Simulation summary

HSE06 run on Ga3AlP4 (space group P-43m), Ti on Al's site, an ordered alloy, with the pure elements as reservoirs (remark: a hybrid suits this metal reservoir poorly; not checked against measurements) finished: formation energy with Fermi level in mid gap = 0.74 eV, most stable charge with Fermi level in mid gap = 0.00 e, formation energy with Fermi level at valence band top (charge +1) = 0.03 eV, formation energy with Fermi level at valence band top (charge 0) = 0.74 eV, formation energy with Fermi level at valence band top (charge -1) = 2.40 eV
rev-vdW-DF2 with HSE06 band edges run on alpha-dibismuth tritelluride, Ba substituting for Bi (Ba_{Bi}), chemical potentials referenced to the elemental phases (remark: not checked against measurements) finished: formation energy with Fermi level in mid gap = -2.35 eV, most stable charge with Fermi level in mid gap = -1 e
HSE06 run on MgZnSe2 (space group P-4m2), C on Zn's site, an ordered alloy, with the pure elements as reservoirs (remark: not checked against measurements) finished: formation energy with Fermi level in mid gap = 6.84 eV, most stable charge with Fermi level in mid gap = 1 e, formation energy with Fermi level at valence band top (charge +2) = 4.22 eV, formation energy with Fermi level at valence band top (charge +1) = 5.37 eV, formation energy with Fermi level at valence band top (charge 0) = 7.13 eV, formation energy with Fermi level at valence band top (charge -1) = 9.25 eV
HSE06 run on GaAl7N8 (space group Cm), Na on Al's site, an ordered alloy, on the 2a site with 4 N neighbours at a mean 1.90 Å, with the pure elements as reservoirs (remark: a lower state may be missing; not checked against measurements) finished: formation energy with Fermi level in mid gap = 5.76 eV, most stable charge with Fermi level in mid gap = -2 e, formation energy with Fermi level at valence band top (charge -1) = 9.17 eV, formation energy with Fermi level at valence band top (charge -2) = 10.99 eV